Computed values

- MoRuN2 (space group No. 194), Sn substitutional on Mo, 12.5% Sn: r2SCAN meta-GGA density of states within about 0.4 eV of the Fermi energy 0.718 states/eV per atom
- t-hafnia: DFT-LDA computed bandgap 4.64 eV; vs measured: HfO2 (phase not stated): band gap 6.0 eV (gate oxide)
- (010) AlGa5P6 surface (space group No. 8), 17.5 Å film: revPBE+D3(BJ) (remark: doubtful: it includes the strain energy of another functional's geometry) E_surf 1.12 J m-2
- (001) magnesium acetylide surface (space group No. 139), 11.2 Å film: SCAN (remark: doubtful: it includes the strain energy of another functional's geometry) E_surf 1.13 J m-2
- (11-20) LaY surface (space group No. 160), 5.5 Å film: r2SCAN meta-GGA E_surf 0.96 J m-2
- (110) FeNi2 surface (space group No. 139), 5.3 Å film: AM05 density of states within about 0.2 eV of the Fermi energy 1.233 states/eV per atom, highest spin moment of any atom 3.001 μB
- RuIrSi2 (space group P4/mmm), (110) surface, 10.5 Å film: DFT (PBEsol) electron work function 4.86 eV
- (110) MgZnHF3 surface (space group No. 63), 9.0 Å film: DFT (PBEsol) conduction band minimum below the vacuum level 2.52 eV
- orthorhombic lanthanum tantalate, N substitutional on O (site 1 of 4), 6.25% N: DFT (PBE) net spin magnetic moment per cell 1 μB
- (010) silver(II,III) oxide surface (space group No. 14), 9.2 Å film: DFT (PBEsol) average distance from each atom to its closest neighbor 2.001 Å, vertical distance between the film's topmost and bottommost nuclei 7.826 Å, shortest interatomic distance d_min 1.975 Å
- LaYNb2O8 (space group C2), P substituting for O (site 2 of 4), 6.25% P: vdW-DF computed largest E_g near the Fermi energy 0.735 eV, computed energy of the lowest unoccupied state relative to the highest occupied state 0.402 eV
- (100) PdAu3 surface (space group No. 12), 14.1 Å film: DFT (PBE) average distance from each atom to its closest neighbor 2.860 Å, vertical distance between the film's topmost and bottommost nuclei 11.87 Å, shortest interatomic distance d_min 2.832 Å